1. O* + HF* → F* + OH* on Ir(100): rev-vdW-DF2 (remark: this method missed its lab check; no saddle was found on the path; the top lies below the separated reactants or products) barrier along the proposed path, relative to the separately adsorbed reactants -0.08 eV
2. surface reaction ZrHCl3* + H* → ZrCl3* + H2* on D0₂₃-structured ZrAl3(110) terminated by Al: optB88-vdW//rev-vdW-DF2 (remark: the same calculation in rev-vdW-DF2 missed its lab check; a stray imaginary mode, so a lower structure may lie near; no saddle was found on the path) barrier along the proposed path, relative to the separately adsorbed reactants 1.05 eV
3. Al(CH3)2Cl* + CuI* → Al(CH3)2ClI* + Cu* over Al/Cu-terminated η2-CuAl(001), axes labelled so that b < c < a: r²SCAN+rVV10//rev-vdW-DF2 (remark: the same calculation in rev-vdW-DF2 missed its lab check; no saddle was found on the path; further bonds break past the saddle) barrier along the proposed path, relative to the separately adsorbed reactants 1.28 eV
4. reaction of RhCl* with H* forming Rh* and HCl* on Rh(100): RPBE//rev-vdW-DF2 (remark: freeing the products takes more than this barrier; no saddle, and the path may rise further; a reactant or product has no intact minimum) barrier along the proposed path, relative to the separately adsorbed reactants 1.44 eV
5. reaction SiI* + H* → HI* + Si* on Si-terminated NiSi2(111) precovered with 15.6 Si per nm², in-plane cell area 1.15 nm²: RPBE//rev-vdW-DF2 (remark: the surface itself rearranges; no saddle, and the path may rise further) barrier along the proposed path, relative to the separately adsorbed reactants 1.56 eV
6. surface step acac* + HI* → Hacac* + I* on Cu(111), Hacac: acetylacetone (enol), acac: acetylacetonate: r²SCAN+rVV10//rev-vdW-DF2 (remark: the same calculation in rev-vdW-DF2 missed its lab check; no saddle, as the path falls straight to the products; the top lies below the separated reactants or products) barrier along the proposed path, relative to the separately adsorbed reactants -0.20 eV